Computed values

With r²SCAN, we obtain for NbReO4 (niobium rhenium oxide) in I41md an energy of formation of -2.22 eV per atom. With r²SCAN, we obtain for Rb2K4Te3 (rubidium potassium telluride) in I4/mmm a density of 2.75 g/cm³, an energy above competing phases of 12 meV/atom and a cohesive energy of 2.52 eV/atom. With HSEsol, we obtain for CsCu3S2 (cesium copper sulfide) in P-3m1 an energy of formation of -0.66 eV per atom. Calculations on BaNi2O6 in P-31m with r2SCAN+U yield a net moment of 0.22 μB per atom. Calculations on O3-type NaCrO2 with G₀W₀@HSE06 yield a least direct gap within one spin by G0W0 from HSE06 of 5.69 eV, a splitting of the conduction edge between the spins by G0W0 from HSE06 of 0.00 eV, a band gap by G0W0 from HSE06 of 5.68 eV and a splitting of the valence edge between the spins by G0W0 from HSE06 of 0.00 eV. Calculations on Li7Rh6IrB4 (lithium rhodium iridium boride) in Cmmm with r²SCAN yield a volume of 12.4 Å³ per atom. Calculations on LuPd2Ge in Pnma with r²SCAN yield a calculated band gap of 0.00 eV. With r²SCAN, we obtain for BeB2C2 in P63/mmc a density of 2.33 g/cm³ and a cohesive energy of 6.41 eV/atom. Calculations on LuAgBr4 (lutetium silver bromide) in P2/c with r2SCAN+rVV10 yield a density of 5.69 g/cm³, an energy above competing phases of 30 meV/atom and a cohesive energy of 3.77 eV/atom. With r²SCAN, we obtain for Mn2Co3NiGe2 in I-42d a largest atomic moment of 3.39 μB, a magnetisation of 1.36 T, a size of the spin polarisation at Fermi level of 100 % and a lead of parallel spins over the best other order of 186.9 meV per magnetic atom. With r2SCAN+rVV10, we obtain for LaCuTc2O6 in R32 a net moment of 0.00 μB per atom. With r²SCAN, we obtain for Ni4Be3H (nickel beryllium hydride) in I-4m2 a volume of 8.2 Å³ per atom.